Computed values

gaseous NiO2⁺, doublet, cation of: nickel dioxide | PBE0-D3(BJ)//ωB97X-D3(BJ) | electronic energy of the sextet relative to the doublet: 0.14 eV
gaseous MoCpBr⁻, doublet, anion of: bromo(cyclopentadienyl)molybdenum | PBE0-D3(BJ)//ωB97X-D3(BJ) | electronic energy of the sextet relative to the doublet: 0.07 eV
gaseous MoCp(CO), name: carbonyl(cyclopentadienyl)molybdenum | PBE0-D3(BJ)//ωB97X-D3(BJ) (remark: a ground state's spin is unsure) | electronic energy of the sextet relative to the doublet: 0.05 eV | electronic energy of the quartet relative to the doublet: 0.28 eV
gaseous Mo(MeCp)(CO), name: carbonyl(methylcyclopentadienyl)molybdenum | B2GP-PLYP-D3(BJ)//ωB97X-D3(BJ) (remark: a ground state's spin is unsure; spin-contaminated) | electronic energy of the sextet relative to the doublet: 0.40 eV | electronic energy of the quartet relative to the doublet: 0.47 eV
gaseous WCp(NO)⁺, doublet, cation of: (cyclopentadienyl)(nitrosyl)tungsten | B2GP-PLYP-D3(BJ)//ωB97X-D3(BJ) | electronic energy of the sextet relative to the doublet: 0.37 eV | electronic energy of the quartet relative to the doublet: 0.53 eV
gaseous MoCpMe⁻, doublet, anion of: (cyclopentadienyl)(methyl)molybdenum | ωB97M-V//ωB97X-D3(BJ) | electronic energy of the sextet relative to the doublet: 0.20 eV | electronic energy of the quartet relative to the doublet: 0.49 eV